[LAK on r²SCAN geometries] low-density non-crystalline InGaZnO4 (mass density 5.24 g/cm³), O atom (bonded to 2 In and 2 Zn; 2.56 Å from the defect) at interstitial H (charge -1; as H on metal; nearest metals Zn at 1.6 Å, Zn at 1.7 Å, Ga at 2.7 Å, Zn at 3.1 Å and In at 3.1 Å) (remark: such values missed their lab check; a learned potential made the glass; usually not the lowest form at this charge; the sign means little, as η is near 1): C_Q(¹⁷O) = -2.05 MHz